{"formula": "FeGa5", "sg": "I4/mcm", "xc": "WC", "density of states within about 0.4 eV of the Fermi energy [states/eV per atom]": 0.601, "spin polarization near the Fermi level [%]": -21.79, "largest single-site spin moment (m_max) [μ_B]": 0.582}
{"formula": "Pb5SnS4Se2", "sg": "Pm", "case": "neutral Pb vacancy (site 1 of 5), 24-atom cell", "xc": "r²SCAN+SOC", "calculated ε(lowest unoccupied) − ε(highest occupied) [eV]": 0.000}
{"formula": "L12 NbRu3", "sg": "Pm-3m", "case": "Ir substituting for Nb, 1 in 8", "xc": "PET-OMAD-S (machine-learned potential)", "substitution energy [eV]": 0.7}
{"formula": "Ag2Ga2STe3", "sg": "C2", "xc": "DFT-HSE06", "heat of formation [eV atom⁻¹]": -0.4}
{"formula": "Ba2La2NiO12Te2", "sg": "R-3", "case": "neutral La_Te, calculated in a cell of 38 atoms", "xc": "DFT-r2SCAN", "average outward relaxation of the first-neighbor shell around the defect [angstrom]": 0.309, "largest displacement magnitude among host-lattice atoms [angstrom]": 0.358}
{"formula": "LaO", "case": "(110) film, about 10 Å thick", "xc": "HISS", "calculated E_gap [eV]": 0.0}
{"formula": "Ga8Te3Se5", "sg": "Pm", "xc": "r²SCAN+D3(BJ)", "a-axis length [angstrom]": 6.711, "cell length b [angstrom]": 3.884, "unit cell dimension c [angstrom]": 16.43}
{"formula": "Hf2RuSi2", "sg": "C2/m", "case": "neutral V_Ru, calculated in a cell of 30 atoms", "xc": "DFT (LDA)", "density of states within about 0.4 eV of the Fermi energy [states/eV per atom]": 0.516}
{"formula": "Pt3Sn2", "sg": "Pnma", "xc": "DFT-HSE06", "calculated E_gap [eV]": 0.0}
{"formula": "IrSiTi", "sg": "P-62m", "xc": "DFT-PBEsol", "volume per atom [Å³ per atom]": 14}
{"formula": "F6GeLiRb (11-20) surface", "sg": "P312", "case": "slab thickness = 5.2 Å", "xc": "DFT-r2SCAN", "calculated E_gap [eV]": 7.2}
{"formula": "Mo4ReS9Te", "sg": "Cm", "case": "sheet, 1 layer", "xc": "rVV10", "heat of formation [eV atom⁻¹]": -0.7}
{"formula": "AlMg2NaSe4", "sg": "I-42m", "xc": "PET-MAD-S 1.6 (machine-learned potential)", "heat of formation [eV atom⁻¹]": -1.3}
{"formula": "α-ZrSi", "sg": "Pnma", "case": "(110) surface, 8.3 Å film", "xc": "DFT-PBEsol", "surface energy per unit area [J/m²]": 2.1}
{"formula": "BiHf2NaO6", "sg": "R3", "case": "neutral H_i, 40-atom supercell, referenced to the pure elements", "xc": "BLYP", "remark": "doubtful: it includes the strain energy of another functional's geometry", "ΔEf [eV]": 1.8}
{"formula": "Sc4SiGe3O14", "sg": "R-3m", "xc": "DFT-r2SCAN", "directionally averaged hole effective mass (harmonic mean) [m0]": 1.727, "median energy of optical transitions [eV]": 8.883}
{"formula": "Zr3TiAs4", "sg": "P3m1", "case": "neutral As vacancy (site 2 of 4), 32-atom cell", "xc": "SG4", "density of states within about 0.4 eV of the Fermi energy [states/eV per atom]": 0.451}
{"formula": "SnV8", "sg": "I4/mmm", "xc": "DFT-PBEsol", "wavenumber of the lowest-lying optical phonon at the Brillouin zone centre (negative if imaginary) [cm-1]": 113.9}
{"formula": "Pd9TeY2", "sg": "P4/mmm", "case": "Fe_Pd (site 2 of 4), site fraction 1/36", "xc": "DFT-HSE06", "M_tot per cell [μ_B]": 4.379, "largest single-site spin moment (m_max) [μ_B]": 3.644}
{"formula": "Ge2Pd3Pt", "sg": "C2/c", "case": "Bi_Ge, site fraction 1/8", "xc": "DFT-r2SCAN", "substitution energy [eV]": 1.2}
{"formula": "AlAsCa2Ge (010) surface", "sg": "P2_1/m", "case": "slab thickness = 4.2 Å", "xc": "DFT-HSE06", "surface energy per unit area [J/m²]": 0.9}
{"formula": "CdHg3STe3", "sg": "Amm2", "case": "Zn substituting for Cd, 1 in 4", "xc": "DFT-HSE06", "substitution energy [eV]": 0.2}
{"formula": "As2BiSeY4", "sg": "P2/m", "case": "Zr_Y (next to 3 As, 2 Bi and 1 Se), site fraction 1/16", "xc": "DFT-PBEsol", "density of states within about 0.4 eV of the Fermi energy [states/eV per atom]": 0.306}
{"formula": "AuCu6In2", "sg": "C2/m", "xc": "PET-OMat-S (machine-learned potential)", "elastic-constant Debye temperature TD [K]": 220.7}